First-principles data

[r²SCAN] Co₂NiIr₂Al₅ in Cm, #8: volume = 12 Å³ per atom
[MACE-MPA-0 (machine-learned potential)] Ag₂HgGeO₂Te₂ in C2, #5: formation energy = -0.5 eV per atom
[r²SCAN] ordered CaCuAs₀.₅Sb₀.₅ in P6̄m2, #187, (112̄0) facet, 8.6 Å film: electron affinity = 3.2 eV
[MACE-MPA-0 (machine-learned potential)] CaAgGe₂ in Pnma, #62: formation energy = -0.4 eV per atom
[GGA-PBEsol] Ta3Nb4Rh in P4/mmm, (110) surface, 4.6 Å film: surface energy = 2.5 J/m²
[GGA-PBEsol] ordered Ge₀.₅Sn₀.₅Se₀.₁₂₅S₀.₃₇₅Te₀.₅ in Pm, #6: mean distance from S to its 6 nearest neighbours = 2.862 Å, mean distance from Se to its 6 nearest neighbours = 2.969 Å
[r²SCAN] Ti₃Co₂Al₃ in P6̄2m, #189, (101̄0) facet, 11.6 Å film: work function = 4.0 eV
[HSEsol] YScIr in Pnma, (001) surface, 17.1 Å film: computed band gap = 0.0 eV
[GGA-PBEsol] Cr3Mo3Ge2 in R32: density of states within about 0.4 eV of the Fermi level = 0.685 states/eV per atom, energy of mixing from Cr3Ge and Mo3Ge in the Pm-3n structure = 37.96 meV/atom
[r²SCAN] Fe2Te3Se in Pm, Mn substituting for Fe (next to 2 Se and 4 Te), 1 in 8: lattice constant a = 5.185 Å, lattice constant b = 3.820 Å, lattice constant c = 6.157 Å, mean distance from the doped site to its 6 nearest neighbours = 2.564 Å, change in volume per atom = 1.331 %
[r²SCAN] BaCaZn in P4/nmm, (100) surface, 9.6 Å film: surface energy = 0.6 J/m²
[HSE] MgInVCl₆ in P312, #149, neutral Cl vacancy, 27-atom cell: density of states within about 0.4 eV of the Fermi level = 0.117 states/eV per atom, spin polarisation near the Fermi level = 100 %, net spin moment of the cell = 7 μB, largest spin moment on one atom = 2.485 μB